Computed values

formula & space group & functional & remark & result & experimental value \\
\hline
Ca2ZrPt4Ge3 & P-4m2 & r2SCAN meta-GGA & - & formation energy -0.9 eV per atom & - \\
BaV2As2 & I4/mmm & r2SCAN meta-GGA & metallic, and in good metals electrons carry most of the heat & bulk over shear modulus 1.71; longitudinal sound speed 4.34 km/s; transverse sound speed 2.49 km/s; mean sound speed 2.76 km/s; Debye temperature 293 K; minimum lattice thermal conductivity 0.66 W/(m K) & - \\
Br4 Na1 Y1 & P2/m, no. 10 & r2SCAN+rVV10 & - & calculated least direct gap 3.66 eV & - \\
Ca2 Ir1 Sb2 & C2/m, no. 12 & r2SCAN+rVV10 & - & permittivity at 633 nm (ε1) 5.3; permittivity at 633 nm (ε2) 10 & - \\
Hf3Pt3Zn2 & P63/mcm & r2SCAN meta-GGA & - & mean Bader charge (Hf) 1.63 e; mean Bader charge (Pt) -1.87 e; mean Bader charge (Zn) 0.36 e & - \\
Au4 Pd3 Zr2 & C2/m, no. 12 & r2SCAN meta-GGA & - & formation energy -0.6 eV per atom & - \\
Ga1 Ni1 O4 Tl1 & Imma, no. 74 & r2SCAN+U & - & mean spins with what they induce (Ni) 2 μB & - \\
Li1 O1 Tl1 & Pmmn, no. 59 & r2SCAN+rVV10 & - & mean Bader charge (Li) 0.88 e; mean Bader charge (Tl) 0.54 e; mean Bader charge (O) -1.42 e & - \\
Ho6 Ni2 Sn1 & Immm, no. 71 & r2SCAN meta-GGA & - & formation energy -0.4 eV per atom & - \\
Co1 In5 Sm1 & P4/mmm, no. 123 & r2SCAN meta-GGA & - & formation energy -0.3 eV per atom & - \\
Au5 Pd6 Ti1 & Cmmm, no. 65 & r2SCAN meta-GGA & - & mean Bader basin volume (Ti) 9.5 Å³; mean Bader basin volume (Pd) 15.6 Å³; mean Bader basin volume (Au) 17.6 Å³ & - \\
In1 O12 P3 Zr2 & R-3c, no. 167 & r2SCAN meta-GGA & - & field gradient Vzz (In) -4.68 ×10²¹ V/m²; field gradient's asymmetry (In) 0.00; quadrupole coupling size (In) 87.3 MHz; highest NQR line (In) 14.5 MHz; field gradient Vzz (Zr) -2.28 ×10²¹ V/m²; field gradient's asymmetry (Zr) 0.00 & - \\
YSc2Zn6 & P6/mmm & r2SCAN meta-GGA & - & reflectance (450 nm) 38 %; reflectance (550 nm) 50 %; reflectance (633 nm) 59 %; reflectance (650 nm) 60 % & - \\
Sr2NiCmO6 & Fm-3m & r2SCAN+U & - & sizes of spin moments (with spin-orbit coupling, Ni) 1.33 μB; sizes of spin moments (with spin-orbit coupling, Cm) 4.52 μB; net spin moment (with spin-orbit coupling) 5.86 μB per formula unit & - \\
Ce1 Cu1 S2 & P2₁/c, no. 14 & HSE06 hybrid DFT & - & calculated least direct gap 2.09 eV & - \\
Al1 Ge4 Pt3 Sr2 & P-4m2, no. 115 & r2SCAN meta-GGA & - & reflectance (450 nm) 42 %; reflectance (550 nm) 48 %; reflectance (633 nm) 52 %; reflectance (650 nm) 54 % & - \\
Ba2 Bi1 O6 Te1 & Fm-3m, no. 225 & r2SCAN meta-GGA & - & electrons per atom (filled shells, Ba 5p) 5.9; band centre from the Fermi level (filled shells, Ba 5p) -13.93 eV; electrons per atom (filled shells, Bi 6s) 1.7; band centre from the Fermi level (filled shells, Bi 6s) -9.68 eV; electrons per atom (filled shells, Bi 6p) 1.3; band centre from the Fermi level (filled shells, Bi 6p) -5.74 eV & - \\
Ga1 Li1 Pd1 Pt1 & I-4m2, no. 119 & r2SCAN meta-GGA & - & interband ε2 (0.5 eV) 21; interband ε2 (0.75 eV) 34; interband ε2 (1 eV) 24; interband ε2 (1.25 eV) 19; interband ε2 (1.5 eV) 17; interband ε2 (2 eV) 14 & - \\
Cu1 O7 P2 Zn1 & P-1, no. 2 & r2SCAN meta-GGA & - & hole mass (at 4° from c) 4.1 m_e; hole mass (at 8° from [1−10]) 10 m_e; hole mass (at 11° from [110]) 25 m_e & - \\
Ag4 Sr3 Y1 & P4/mmm, no. 123 & r2SCAN meta-GGA & - & mean Bader charge (Sr) 1.28 e; mean Bader charge (Y) 1.60 e; mean Bader charge (Ag) -1.36 e & - \\
Dy3 O3 Sb1 & C2/m, no. 12 & HSE06 hybrid DFT & 4f levels left out & calculated least direct gap 1.45 eV; calculated band gap with spin-orbit coupling 0.91 eV; calculated least direct gap with spin-orbit coupling 1.44 eV & - \\
Al1 Cu1 & Cmcm, no. 63 & r2SCAN meta-GGA & - & formation energy -0.2 eV per atom & Al1 Cu1 (η2, C2/m): formation enthalpy -39.9 kJ/mol \\
Ag1 Pd2 Y2 & P4/mbm, no. 127 & r2SCAN meta-GGA & - & absorption of a small sphere in water (400 to 700 nm) 24 μm²/μm³; absorption of a small sphere in water (700 to 1350 nm) 6.8 μm²/μm³ & - \\
Mn5 Ni1 O12 & C2/m, no. 12 & r2SCAN+U+rVV10 & - & mean electron effective mass 3.10 electron masses & - \\